compound; symmetry; case; method; remark; result
monoclinic Ga5Al3Sb6As2; #8; -; r²SCAN; -; hole effective mass m_h* harmonically averaged over directions 0.131 m_e
Na4Si3Ge; Pmm2; -; r²SCAN; -; "cell length a 3.822 Å; unit cell dimension b 4.685 Å; c-axis length 10.67 Å; crystal density 2.163 g/cm³; mean nearest-neighbour (NN) spacing 2.712 Å; minimum first-shell coordination distance d_min of Na 3.072 Å"
In2B3N5; I-4m2; at 2 GPa; r²SCAN; -; cell volume per atom 9.0 Å3/atom
trigonal Sc2GaF9; #164; -1.2% [0001] uniaxial strain; GGA-PBEsol; doubtful; hole effective mass m_h* harmonically averaged over directions 3.122 m_e
cubic UNi4Zn; #216; (001) plane strained biaxially by +1.6%; HSE; -; calculated bandgap energy 0.00 eV
rhombohedral Fe3Ni5; #166; under 2.5 GPa pressure; PBEsol+DMFT; -; calculated bandgap energy 0.00 eV
wurtzite AlAs; #186; -1% [0001] uniaxial strain; GFN1-xTB (tight binding); -; "elastic strain energy 0.800 meV/atom; uniaxial stress (tension positive) -1.184 GPa"
zinc-blende TaC; -; -; LDA (VWN); -; "density of states within about 0.2 eV of the Fermi energy 0.372 states/eV per atom; average v_F 6.799 10⁵ m/s"
tetragonal CdZn4O5; #139; +2% (001) biaxial strain, out-of-plane dimension fixed; HSE; -; "mean nearest-neighbour (NN) spacing 2.100 Å; minimum first-shell coordination distance d_min of Zn 2.055 Å; maximum distance from Zn to its first-shell neighbors 2.323 Å"
tetragonal Pb3CdS4; #123; -; r²SCAN; -; "cell length a 4.167 Å; c-axis length 11.63 Å; crystal density 7.088 g/cm³; mean nearest-neighbour (NN) spacing 2.792 Å"
orthorhombic MgCdZnSe3; #44; -; GGA-PBEsol; doubtful; static k value 9.5
cubic LiIn7; #225; -; GGA-PBEsol; -; cell volume per atom 24.2 Å3/atom
GeBi2Te4; R-3m; -; vdW-DF-C09; -; CBM effective mass 0.10 m_e
Ba2SiSSe3; P21/m; -; GGA-PBEsol; -; cell volume per atom 28.6 Å3/atom
trigonal AlIn2N2P; #156; +1.12% [11-20]/[1-100] shear strain; TM; -; calculated bandgap energy 0.00 eV
Ba2TiSTe2Se; Immm; -; MS2; -; density of states within about 0.2 eV of the Fermi energy 0.128 states/eV per atom